cubic NiAuIn (F-43m, No. 216) was studied in PET-OMat-S (machine-learned potential), where its formation energy equals -0.1 eV per atom.
Within DFT (r2SCAN), tetragonal ordered In0.8Ga0.2P0.8As0.2 (I-4m2, No. 119) is found to have a volume of 25 Å³ per atom.
Within PBEsol+SOC, rhombohedral W2CoIr3 (R-3m, No. 166) (remark: not the ground state) is found to have a net magnetic moment of 0.2 μB per atom.
As measured, Ba3V2O8 (rhombohedral, R-3m) at ambient pressure has an optical gap of 4.0 eV (fundamental absorption boundary, optical absorption). Within DFT (LDA), palmierite-type Ba3V2O8 (at a pressure of 4 GPa) is found to have a computed band gap of 3.8 eV.
Within PET-OMat-S+D3(BJ) (machine-learned potential), wurtzite BeSe is found to have a volume of 17 Å³ per atom.
monoclinic AgBO2 (C2/m, No. 12) was studied in HSE12s, where its lowest optical phonon at the zone centre (negative if imaginary) equals 67.05 cm⁻¹.
tetragonal Sc3Ir2Cu (P4/mmm, No. 123) was studied in HISS, where its computed band gap equals 0.0 eV.
cubic BaSrScAsO6 (F-43m, No. 216) was studied in DFT (r2SCAN) (remark: doubtful), where its hole mass (harmonic mean over directions) equals 1.244 m_e.
PdInO2 (P63/mmc) was studied in DFT (r2SCAN), where its density equals 7.512 g/cm³, its mean distance to the nearest neighbour equals 2.053 Å, its lattice constant a equals 3.222 Å, its lattice constant c equals 12.45 Å and its mean distance from the In site to its 6 nearest neighbours equals 2.159 Å.
Within rVV10, trigonal Nb3S5Se (P3m1, No. 156) is found to have a lowest optical phonon at the zone centre (negative if imaginary) of 20.22 cm⁻¹.
Within SevenNet-l3i5 (machine-learned potential), tetragonal Sr3Sc2O6 (I4/mmm, No. 139) is found to have a bulk modulus of 100 GPa.
orthorhombic BP (Fmm2, No. 42) was studied in DFT (LDA), where its highest zone-centre vibration of the computed cell equals 986.2 cm⁻¹.